Calculated properties

Q: What does r2SCAN+rVV10 give for the etch step (*Si)2(*SiH)SiH + H2(g) → (*Si)2SiH2 + *SiH2 (H2 breaking the Si-Si dimer bond) on Si(100)-(2×1):H with one H on each dimer atom (1.18 nm² cell) (remark: not checked against measurements)?
A: The pre-reaction adsorption energy, negative for a bound state is -0.03 eV and the energy of reaction, separated reactants to product is -0.21 eV.

Q: What does HSE06-D3(BJ)//r2SCAN+rVV10 give for the reaction O-H* + HfCl4 → O-HfCl3* + HCl (first ligand exchange) on Si0.5Ge0.5(100), with OH on each dimer's Si and H on its Ge, on alternate sides of the row (1.22 nm² cell) (remark: not checked against measurements; one random arrangement of the alloy)?
A: The adsorption energy prior to reaction, negative for binding is -1.34 eV, the reaction energy ΔE, separated reactants → separated products is -0.56 eV, the reaction energy ΔE, separated reactants → adsorbed products (before desorption) is -1.00 eV and the energy cost of desorbing the gaseous product from the surface is 0.44 eV.

Q: What does RPBE//r2SCAN+rVV10 give for the reaction O-SiHMe(OEt)* + H2O → O-SiHMe(OH)* + EtOH (co-reactant's ligand exchange; following O-H* + SiHMe(OEt)2 → O-SiHMe(OEt)* + EtOH; the grafted Si is bonded to one O of the surface) on OH-covered a-SiO2 with 4.1 OH nm⁻² (1.45 nm² cell) (remark: not checked against measurements; one patch of a glass that a learned potential made)?
A: The adsorption energy prior to reaction, negative for binding is -0.20 eV, the reaction energy ΔE, separated reactants → separated products is -0.14 eV, the ΔE_rxn from the separated reactants to the separated products, at the most favourable site found is -0.11 eV, the reaction energy ΔE, separated reactants → adsorbed products (before desorption) is 0.04 eV and the energy cost of desorbing the gaseous product from the surface is -0.17 eV.